Relaxed structures from a DFT study of SiH(NMe2)3 adsorbed on Si(100)-(2×1), with one F on each dimer atom

They can include metastable forms and reference structures, such as a clean host or a free molecule. Learned potentials proposed many of the starting structures, and made any amorphous part.

A slab (C6F8H35N3Si57), relaxed in r2SCAN+rVV10 with the first 32 atoms held:
109
Lattice="10.8715 0 0 0 10.8715 0 0 0 31" pbc="T T F"
H 0.805 0.805 5.004
H 6.24 0.804 5
H 1.912 1.912 5.004
H 7.35 1.914 5
H 3.523 3.523 5.004
H 8.957 3.522 5
H 4.63 4.63 5.004
H 10.068 4.632 5
H 0.804 6.24 5
H 6.241 6.241 5.004
H 7.348 7.348 5.004
H 1.914 7.35 5
H 3.522 8.957 5
H 8.959 8.959 5.004
H 4.632 10.068 5
H 10.066 10.066 5.004
Si 0 0 5.927
Si 5.436 0 5.927
Si 2.718 2.718 5.927
Si 8.154 2.718 5.927
Si 0 5.436 5.927
Si 5.436 5.436 5.927
Si 2.718 8.154 5.927
Si 8.154 8.154 5.927
Si 4.077 1.359 7.286
Si 9.513 1.359 7.286
Si 1.359 4.077 7.286
Si 6.795 4.077 7.286
Si 4.077 6.795 7.286
Si 9.513 6.795 7.286
Si 1.359 9.513 7.286
Si 6.795 9.513 7.286
Si 8.136 0.021 8.644
Si 5.456 2.704 8.643
Si 10.851 2.736 8.643
Si 8.167 5.417 8.642
Si 2.699 5.458 8.644
Si 0.025 8.135 8.642
Si 5.415 8.173 8.644
Si 2.738 10.845 8.641
Si 1.356 1.347 9.924
Si 4.08 4.084 9.934
Si 6.787 6.792 9.935
Si 9.523 9.516 9.927
Si 6.794 1.363 10.066
Si 9.507 4.077 10.064
Si 1.365 6.801 10.073
Si 4.073 9.507 10.073
Si 2.723 2.703 11.234
Si 8.164 8.151 11.238
Si 5.421 5.45 11.281
Si 0.003 10.87 11.27
Si 10.868 5.439 11.445
Si 5.434 0.002 11.451
Si 8.147 2.724 11.463
Si 2.722 8.152 11.485
Si 9.563 1.309 12.731
Si 4.021 1.416 12.72
Si 1.414 4.008 12.678
Si 6.731 4.139 12.735
Si 9.456 6.85 12.718
Si 6.859 9.454 12.691
Si 4.127 6.745 12.785
Si 1.307 9.57 12.752
Si 2.213 0.524 13.934
Si 0.502 2.231 13.915
Si 4.93 3.216 13.937
Si 3.191 4.904 13.923
Si 7.657 5.938 13.934
Si 5.964 7.673 13.936
Si 10.354 8.658 13.926
Si 8.645 10.368 13.917
F 0.131 2.643 15.421
F 5.344 2.775 15.422
F 2.619 5.206 15.39
F 8.104 5.528 15.419
F 5.664 8.22 15.414
F 10.704 8.265 15.443
F 8.243 10.741 15.425
F 2.601 0.193 15.456
H 2.997 8.408 15.777
H 5.028 5.839 16.417
H 2.057 7.127 16.574
C 2.63 8.034 16.753
H 1.946 8.795 17.143
H 2.942 3.285 17.271
H 7.142 6.901 17.261
H 4.772 9.587 17.288
H 4.632 3.541 17.744
N 3.707 7.793 17.686
Si 4.484 6.26 17.766
H 1.254 5.076 17.935
C 3.598 3.696 18.054
C 4.354 9.014 18.127
N 3.34 5.101 18.285
C 7.14 6.766 18.342
H 7.938 6.056 18.593
H 3.632 9.66 18.64
C 1.984 5.373 18.703
N 5.852 6.281 18.788
H 7.396 7.732 18.802
H 5.161 8.784 18.821
H 1.858 6.435 18.91
H 3.428 3.112 18.966
H 1.744 4.814 19.617
C 5.768 6.086 20.218
H 4.792 5.676 20.482
H 6.539 5.384 20.56
H 5.91 7.026 20.771

A slab (C6F8H35N3Si57), relaxed in r2SCAN+rVV10 with the first 32 atoms held:
109
Lattice="10.8715 0 0 0 10.8715 0 0 0 31" pbc="T T F"
H 0.805 0.805 5.004
H 6.24 0.804 5
H 1.912 1.912 5.004
H 7.35 1.914 5
H 3.523 3.523 5.004
H 8.957 3.522 5
H 4.63 4.63 5.004
H 10.068 4.632 5
H 0.804 6.24 5
H 6.241 6.241 5.004
H 7.348 7.348 5.004
H 1.914 7.35 5
H 3.522 8.957 5
H 8.959 8.959 5.004
H 4.632 10.068 5
H 10.066 10.066 5.004
Si 0 0 5.927
Si 5.436 0 5.927
Si 2.718 2.718 5.927
Si 8.154 2.718 5.927
Si 0 5.436 5.927
Si 5.436 5.436 5.927
Si 2.718 8.154 5.927
Si 8.154 8.154 5.927
Si 4.077 1.359 7.286
Si 9.513 1.359 7.286
Si 1.359 4.077 7.286
Si 6.795 4.077 7.286
Si 4.077 6.795 7.286
Si 9.513 6.795 7.286
Si 1.359 9.513 7.286
Si 6.795 9.513 7.286
Si 8.137 0.017 8.643
Si 5.451 2.707 8.639
Si 10.846 2.742 8.642
Si 8.174 5.417 8.645
Si 2.694 5.457 8.644
Si 0.032 8.123 8.643
Si 5.418 8.173 8.644
Si 2.736 10.852 8.642
Si 1.354 1.364 9.923
Si 4.07 4.082 9.932
Si 6.792 6.791 9.935
Si 9.525 9.502 9.921
Si 6.797 1.371 10.053
Si 9.518 4.087 10.077
Si 1.359 6.783 10.087
Si 4.071 9.505 10.067
Si 0.008 10.864 11.249
Si 2.709 2.717 11.252
Si 5.425 5.439 11.265
Si 8.182 8.134 11.251
Si 5.429 0.019 11.429
Si 8.142 2.734 11.454
Si 0.019 5.409 11.496
Si 2.735 8.133 11.475
Si 9.562 1.307 12.698
Si 4.02 1.429 12.705
Si 6.697 4.12 12.729
Si 6.875 9.492 12.658
Si 1.313 9.553 12.718
Si 1.46 4.006 12.766
Si 4.145 6.724 12.766
Si 9.472 6.833 12.759
Si 2.227 0.492 13.9
Si 0.505 2.182 13.893
Si 4.846 3.262 13.934
Si 7.606 5.949 13.898
Si 5.964 7.719 13.857
Si 10.368 8.677 13.918
Si 8.658 10.379 13.896
Si 3.027 5.163 14.16
F 1.747 6.261 14.496
F 5.413 2.612 15.325
F 2.612 0.141 15.429
F 0.1 2.504 15.429
F 5.649 8.211 15.372
F 8.262 10.744 15.413
F 7.863 5.572 15.452
F 10.722 8.405 15.468
H 0.346 4.983 15.745
H 5.365 4.697 15.912
N 3.298 5.208 16.12
H 2.835 7.809 16.053
H 9.983 6.152 16.188
H 5.05 6.405 16.273
H 3.469 3.101 16.375
H 1.802 3.717 16.457
C 4.74 5.384 16.474
C 10.764 5.499 16.584
C 2.836 3.917 16.721
Si 2.45 6.69 16.932
H 10.282 4.752 17.226
N 0.859 6.271 17.343
H 4.879 5.176 17.535
H 4.38 8.598 17.573
H 2.918 3.98 17.808
H 10.285 7.699 17.914
N 3.251 7.034 18.4
C 0.177 7.058 18.368
C 4.322 8.008 18.486
H 5.299 7.528 18.643
H 0.88 7.688 18.909
H 10.552 6.393 19.085
H 4.15 8.691 19.327
H 2.253 5.573 19.526
C 3.097 6.258 19.613
H 4 5.672 19.84
H 2.914 6.915 20.473

A slab (C6F8H35N3Si57), relaxed in r2SCAN+rVV10 with the first 32 atoms held:
109
Lattice="10.8715 0 0 0 10.8715 0 0 0 31" pbc="T T F"
H 0.805 0.805 5.004
H 6.24 0.804 5
H 1.912 1.912 5.004
H 7.35 1.914 5
H 3.523 3.523 5.004
H 8.957 3.522 5
H 4.63 4.63 5.004
H 10.068 4.632 5
H 0.804 6.24 5
H 6.241 6.241 5.004
H 7.348 7.348 5.004
H 1.914 7.35 5
H 3.522 8.957 5
H 8.959 8.959 5.004
H 4.632 10.068 5
H 10.066 10.066 5.004
Si 0 0 5.927
Si 5.436 0 5.927
Si 2.718 2.718 5.927
Si 8.154 2.718 5.927
Si 0 5.436 5.927
Si 5.436 5.436 5.927
Si 2.718 8.154 5.927
Si 8.154 8.154 5.927
Si 4.077 1.359 7.286
Si 9.513 1.359 7.286
Si 1.359 4.077 7.286
Si 6.795 4.077 7.286
Si 4.077 6.795 7.286
Si 9.513 6.795 7.286
Si 1.359 9.513 7.286
Si 6.795 9.513 7.286
Si 8.133 0.02 8.643
Si 5.456 2.698 8.642
Si 10.853 2.737 8.645
Si 8.177 5.413 8.64
Si 2.699 5.456 8.643
Si 0.02 8.134 8.642
Si 5.415 8.175 8.643
Si 2.735 10.855 8.643
Si 1.359 1.361 9.938
Si 4.079 4.077 9.929
Si 6.798 6.793 9.922
Si 9.512 9.512 9.928
Si 6.796 1.361 10.07
Si 9.513 4.075 10.072
Si 1.358 6.794 10.069
Si 4.074 9.518 10.068
Si 5.444 5.435 11.249
Si 8.154 8.149 11.248
Si 2.721 2.723 11.261
Si 10.867 10.869 11.26
Si 5.431 0.007 11.461
Si 8.155 2.716 11.467
Si 0.002 5.433 11.463
Si 2.714 8.159 11.457
Si 9.57 1.298 12.735
Si 4.019 1.424 12.735
Si 1.42 4.022 12.735
Si 6.737 4.133 12.73
Si 4.14 6.743 12.705
Si 9.455 6.851 12.723
Si 6.848 9.452 12.71
Si 1.296 9.568 12.731
Si 2.22 0.494 13.933
Si 0.506 2.213 13.935
Si 4.926 3.234 13.941
Si 3.223 4.959 13.924
Si 7.65 5.941 13.926
Si 5.938 7.652 13.919
Si 10.362 8.652 13.936
Si 8.643 10.362 13.923
F 2.675 0.034 15.404
F 0.066 2.667 15.408
F 5.345 2.842 15.44
F 2.839 5.459 15.401
F 8.04 5.558 15.436
F 5.544 8.042 15.424
F 10.751 8.222 15.432
F 8.175 10.746 15.41
H 2.518 3.132 16.224
H 0.189 0.039 16.251
H 9.752 0.915 17.075
C 10.531 0.169 17.22
H 2.623 1.638 17.171
C 2.646 2.724 17.247
H 8.636 3.268 17.195
H 10.177 4.134 17.261
H 10.056 10.077 17.442
H 3.646 3.029 17.578
H 1.595 5.239 17.617
C 9.352 3.765 17.867
H 2.209 10.197 17.866
N 1.623 3.192 18.141
N 0.543 0.569 18.279
H 8.836 4.626 18.311
C 1.733 4.593 18.493
C 1.505 10.434 18.675
Si 0.516 2.154 18.948
N 9.839 2.873 18.896
H 2.717 4.823 18.921
H 1.001 9.502 18.958
H 8.054 1.771 19.2
H 0.97 4.857 19.228
H 2.082 10.781 19.534
C 8.791 2.367 19.759
H 8.253 3.19 20.245
H 0.876 1.967 20.383
H 9.213 1.732 20.54

A slab (C6F8H35N3Si57), relaxed in r2SCAN+rVV10 with the first 32 atoms held:
109
Lattice="10.8715 0 0 0 10.8715 0 0 0 31" pbc="T T F"
H 0.805 0.805 5.004
H 6.24 0.804 5
H 1.912 1.912 5.004
H 7.35 1.914 5
H 3.523 3.523 5.004
H 8.957 3.522 5
H 4.63 4.63 5.004
H 10.068 4.632 5
H 0.804 6.24 5
H 6.241 6.241 5.004
H 7.348 7.348 5.004
H 1.914 7.35 5
H 3.522 8.957 5
H 8.959 8.959 5.004
H 4.632 10.068 5
H 10.066 10.066 5.004
Si 0 0 5.927
Si 5.436 0 5.927
Si 2.718 2.718 5.927
Si 8.154 2.718 5.927
Si 0 5.436 5.927
Si 5.436 5.436 5.927
Si 2.718 8.154 5.927
Si 8.154 8.154 5.927
Si 4.077 1.359 7.286
Si 9.513 1.359 7.286
Si 1.359 4.077 7.286
Si 6.795 4.077 7.286
Si 4.077 6.795 7.286
Si 9.513 6.795 7.286
Si 1.359 9.513 7.286
Si 6.795 9.513 7.286
Si 8.135 0.021 8.643
Si 5.456 2.704 8.644
Si 10.851 2.737 8.642
Si 8.167 5.417 8.643
Si 2.699 5.457 8.643
Si 0.026 8.134 8.642
Si 5.415 8.174 8.644
Si 2.739 10.845 8.641
Si 1.357 1.349 9.921
Si 4.08 4.085 9.935
Si 6.787 6.794 9.936
Si 9.521 9.515 9.925
Si 6.794 1.363 10.067
Si 9.507 4.078 10.065
Si 1.366 6.799 10.073
Si 4.075 9.507 10.074
Si 2.723 2.702 11.235
Si 8.166 8.15 11.241
Si 0 0.002 11.262
Si 5.419 5.454 11.282
Si 10.869 5.438 11.447
Si 5.436 0.001 11.453
Si 8.147 2.724 11.463
Si 2.726 8.149 11.483
Si 9.564 1.309 12.73
Si 4.024 1.417 12.723
Si 1.415 4.007 12.68
Si 6.73 4.143 12.73
Si 9.459 6.849 12.722
Si 6.862 9.454 12.695
Si 1.305 9.571 12.737
Si 4.129 6.746 12.794
Si 2.214 0.515 13.926
Si 0.505 2.227 13.915
Si 4.93 3.223 13.935
Si 3.185 4.905 13.933
Si 7.659 5.935 13.938
Si 5.971 7.676 13.947
Si 10.362 8.658 13.925
Si 8.65 10.368 13.918
F 2.599 0.154 15.444
F 0.134 2.633 15.423
F 5.358 2.783 15.415
F 2.591 5.202 15.394
F 8.108 5.51 15.416
F 5.683 8.227 15.425
F 10.732 8.272 15.439
F 8.252 10.745 15.425
H 3.293 7.492 15.86
H 5.085 5.691 16.2
C 3.025 7.843 16.858
H 3.219 8.922 16.897
H 1.944 7.69 16.985
H 7.015 7.086 17.254
H 3.893 2.324 17.516
H 1.858 3.729 17.533
Si 4.695 5.706 17.663
N 3.801 7.152 17.861
H 5.419 3.017 18.083
H 8.179 6.094 18.144
N 3.788 4.337 18.153
H 1.966 5.37 18.187
C 7.216 6.615 18.216
C 4.343 3.003 18.253
C 2.347 4.354 18.292
N 6.147 5.701 18.566
H 7.317 7.414 18.963
H 4.157 2.574 19.248
C 3.571 7.662 19.198
H 3.799 8.734 19.249
H 2.047 3.973 19.277
H 2.528 7.528 19.518
H 7.218 4.424 19.86
C 6.337 5.08 19.858
H 4.213 7.146 19.915
H 5.465 4.487 20.13
H 6.492 5.836 20.642

A slab (C6F8H35N3Si57), relaxed in r2SCAN+rVV10 with the first 32 atoms held:
109
Lattice="10.8715 0 0 0 10.8715 0 0 0 31" pbc="T T F"
H 0.805 0.805 5.004
H 6.24 0.804 5
H 1.912 1.912 5.004
H 7.35 1.914 5
H 3.523 3.523 5.004
H 8.957 3.522 5
H 4.63 4.63 5.004
H 10.068 4.632 5
H 0.804 6.24 5
H 6.241 6.241 5.004
H 7.348 7.348 5.004
H 1.914 7.35 5
H 3.522 8.957 5
H 8.959 8.959 5.004
H 4.632 10.068 5
H 10.066 10.066 5.004
Si 0 0 5.927
Si 5.436 0 5.927
Si 2.718 2.718 5.927
Si 8.154 2.718 5.927
Si 0 5.436 5.927
Si 5.436 5.436 5.927
Si 2.718 8.154 5.927
Si 8.154 8.154 5.927
Si 4.077 1.359 7.286
Si 9.513 1.359 7.286
Si 1.359 4.077 7.286
Si 6.795 4.077 7.286
Si 4.077 6.795 7.286
Si 9.513 6.795 7.286
Si 1.359 9.513 7.286
Si 6.795 9.513 7.286
Si 8.14 0.019 8.637
Si 10.836 2.754 8.64
Si 2.699 5.45 8.637
Si 8.181 5.409 8.646
Si 5.427 8.163 8.636
Si 2.724 10.866 8.636
Si 5.462 2.699 8.655
Si 0.019 8.127 8.655
Si 1.337 1.381 9.918
Si 4.073 4.083 9.937
Si 6.807 6.783 9.932
Si 9.507 9.517 9.937
Si 4.076 9.514 10.024
Si 6.845 1.38 10.074
Si 9.51 4.08 10.099
Si 1.338 6.745 10.075
Si 10.84 0.045 11.252
Si 2.674 2.75 11.252
Si 5.456 5.421 11.266
Si 8.169 8.133 11.266
Si 5.456 0.004 11.383
Si 2.715 8.134 11.382
Si 8.191 2.728 11.537
Si 10.862 5.399 11.537
Si 4.043 1.421 12.6
Si 1.299 9.547 12.6
Si 4.128 6.764 12.67
Si 6.826 9.462 12.671
Si 9.627 1.328 12.844
Si 1.39 3.963 12.844
Si 6.745 4.138 12.792
Si 9.452 6.845 12.793
Si 2.333 0.387 13.781
Si 4.858 3.219 13.865
Si 3.228 4.98 13.88
Si 5.897 7.693 13.902
Si 10.372 8.732 13.866
Si 8.611 10.362 13.881
Si 7.601 5.988 13.984
Si 0.627 2.091 14.127
F 2.959 10.633 15.139
F 9.866 3.715 15.187
H 7.769 3.02 15.286
H 10.568 5.809 15.276
F 4.958 2.775 15.406
F 2.99 5.409 15.415
F 5.487 8.103 15.396
F 10.819 8.633 15.406
F 8.182 10.599 15.416
F 7.859 5.726 15.542
N 0.647 2.072 15.966
H 10.156 0.455 16.161
H 2.756 1.717 16.17
H 2.258 3.44 16.163
H 1.01 10.835 16.171
H 6.993 1.774 16.279
C 7.514 2.736 16.308
C 10.845 6.07 16.298
H 0.935 6.592 16.273
C 0.289 0.718 16.481
C 1.999 2.434 16.481
H 6.81 3.478 16.701
H 10.099 6.776 16.683
Si 10.244 3.34 16.835
N 8.697 2.639 17.126
N 0.065 4.892 17.124
H 0.287 0.775 17.571
H 1.942 2.434 17.571
H 10.817 2.772 18.111
H 7.961 1.033 18.272
H 1.661 5.637 18.278
C 8.354 2.05 18.408
C 0.644 5.243 18.409
H 7.577 2.634 18.92
H 0.054 6.021 18.912
H 9.225 2.002 19.058
H 0.689 4.375 19.064
